First-principles data

## Co₇Cu (Fm3̄m, cubic)
LDA (VWN) results
magnetization M: 1.40 Bohr magnetons per atom

## SrEuAu₂P₂ (Imm2, orthorhombic), keeping the SrCaAu₂P₂ lattice
GGA-PBEsol results
magnetization M: 1.17 Bohr magnetons per atom

## HfMnAu₄ (P4/mmm, tetragonal)
rSCAN results
magnetization M: 0.70 Bohr magnetons per atom

## MnTe (Cmc21)
optB88-vdW+U results
magnetization M: 0.00 Bohr magnetons per atom